{"compound": "gaseous YCl3(NCMe)", "system": "name: (acetonitrile)trichloroyttrium", "method": "ωB97M-V//ωB97X-D3(BJ)", "N 2p share of the extra electron's orbital in the rearranged anion [%]": 39, "C 2p share of the extra electron's orbital in the rearranged anion [%]": 28, "C 2s share of the extra electron's orbital in the rearranged anion [%]": 8, "Y 4d share of the extra electron's orbital in the rearranged anion [%]": 8, "share of the extra electron's orbital in the rearranged anion that lies outside the free atoms' occupied shells [%]": 9, "root-mean-square radius of the extra electron's orbital in the rearranged anion [Å]": 1.8}